Simulation summary

| crystal | symmetry | case | theory | result |
|---|---|---|---|---|
| SrAgAu2Ge | Imm2 | - | r2SCAN meta-GGA | lightness in the CIE L*a*b* color space 79; a* (CIELAB colour) 0.00; CIE 1976 b* coordinate -3; CIELAB chroma C* 3 |
| PbLa2Br2 | P-3m1 | - | HSE06 hybrid DFT | theoretical band-gap energy 0.48 eV |
| Ca6Ni2Sn | Immm | - | r2SCAN meta-GGA | number of electrons per f.u. not assigned to any atom 1.01 |
| Rh2Cu | C2/m | - | r2SCAN meta-GGA | cell volume per atom 13.2 Å3/atom |
| Ni2Rh4GaAl | P4/mmm | - | r2SCAN meta-GGA | mean net atomic charge of Ni from Bader analysis 0.27 e; mean net atomic charge of Rh from Bader analysis -0.80 e; mean net atomic charge of Ga from Bader analysis 0.61 e; mean net atomic charge of Al from Bader analysis 2.02 e |
| CoSCl | Pmmn | - | r2SCAN+rVV10 shifted to the HSE06 gap | refractive index in the long-wavelength limit 3.67; high-frequency relative permittivity 13.4; Δn(λ → ∞) 2.491; birefringence at a wavelength of 589 nm 0.494; E_onset (direct absorption, α = 1/μm) 1.30 eV; theoretical offset of the absorption onset above the band gap 0.12 eV |
| Sr8RhAgAu2 | P2/m | - | r2SCAN meta-GGA | G-modulus 9.6 GPa; E-modulus 25.1 GPa; Poisson coefficient 0.31; mass density 4.43 g/cm³; B 21.8 GPa; universal elastic anisotropy index 0.41 |
| MgNiGe | Pnma | - | r2SCAN meta-GGA | interband imaginary permittivity ε″ at 0.5 eV 45; interband imaginary permittivity ε″ at 0.75 eV 46; interband imaginary permittivity ε″ at 1 eV 46; interband imaginary permittivity ε″ at 1.25 eV 33; interband imaginary permittivity ε″ at 1.5 eV 22; interband imaginary permittivity ε″ at 2 eV 14 |
| ZnIn2 | I4/mcm | - | r2SCAN meta-GGA | stiffness coefficient c11 57.4 GPa; stiffness coefficient c12 42.4 GPa; stiffness coefficient c13 44.7 GPa; stiffness coefficient c33 77.3 GPa; stiffness coefficient c44 11.4 GPa; stiffness coefficient c66 7.2 GPa |
| SrMg14CoO16 | Pmmm | - | r2SCAN+U | distance to the convex hull 99 meV per atom; mass density 3.88 g/cm³ |
| YMgZn4 | F-43m | - | r2SCAN meta-GGA | mean net atomic charge of Y from Bader analysis 1.48 e; mean net atomic charge of Mg from Bader analysis 1.52 e; mean net atomic charge of Zn from Bader analysis -0.75 e |
| RbNpF6 | R-3 | 237Np Mössbauer spectrum | r2SCAN meta-GGA | Np Mössbauer shift δ (w.r.t. NpAl2) -39 mm/s |